Task: estimate the r²SCAN result for Si on N's site in wurtzite GaN (space group P63mc) (net spin 2 μB at charge +1 and 1 μB at charge 0) (remark: one charge is never the lowest (negative U); the same atoms are lower as another defect; such energies were too low in their lab check).
Answer: vertical photoluminescence energy for electron capture at charge +1 1.17 eV, vertical photoionisation energy for electron release from charge state 0 2.09 eV, vertical emission energy for recombination of a valence band hole with the defect in charge state 0 0.28 eV and vertical optical ionization energy, hole to the valence band, initial charge state +1 1.20 eV

Q: What does DD-r2SCAN give for substitutional Os on the Hf site in m-HfO₂ (net spin 3 μB at charge +1 and 2 μB at charge 0) (remark: such values missed their lab check)?
A: The vertical photoluminescence energy for electron capture at charge +1 is 2.61 eV and the vertical photoionisation energy for electron release from charge state 0 is 4.36 eV.

Q: What does r²SCAN give for a substitutional Se atom next to a substitutional Se atom in diamond cubic Si (net spin 0 μB at charge +2 and 1 μB at charge +1) (remark: such energies were too low in their lab check)?
A: The vertical photoluminescence energy for electron capture at charge +2 is 0.34 eV, the vertical photoionisation energy for electron release from charge state +1 is 0.39 eV, the vertical emission energy for recombination of a valence band hole with the defect in charge state +1 is 0.39 eV and the vertical optical ionization energy, hole to the valence band, initial charge state +2 is 0.43 eV.

Q: What does DD-r2SCAN give for interstitial N in β-Si₃N₄ (space group P6₃/m) (net spin 1 μB at charge -2 and 0 μB at charge -3, in a metastable form at charge -3) (remark: one charge is never the lowest (negative U); such values missed their lab check)?
A: The vertical photoluminescence energy for electron capture at charge -2 is 0.79 eV, the vertical photoionisation energy for electron release from charge state -3 is 3.59 eV, the vertical emission energy for recombination of a valence band hole with the defect in charge state -3 is 3.36 eV and the vertical optical ionization energy, hole to the valence band, initial charge state -2 is 6.16 eV.

Task: estimate the DD-r2SCAN result for Re on Zr's site in monoclinic ZrO2 (space group P21/c) (net spin 0 μB at charge +3 and 1 μB at charge +2) (remark: such values missed their lab check).
Answer: vertical photoluminescence energy for electron capture at charge +3 3.37 eV and vertical photoionisation energy for electron release from charge state +2 5.21 eV

Q: What does HISS give for a C vacancy next to a C vacancy in 4H-SiC (on the hexagonal site of C and the quasi-cubic site of C, net spin 0 μB at charge +2 and 1 μB at charge +1) (remark: such values missed their lab check)?
A: The vertical photoluminescence energy for electron capture at charge +2 is 1.47 eV, the vertical photoionisation energy for electron release from charge state +1 is 2.68 eV, the vertical emission energy for recombination of a valence band hole with the defect in charge state +1 is 1.00 eV and the vertical optical ionization energy, hole to the valence band, initial charge state +2 is 2.21 eV.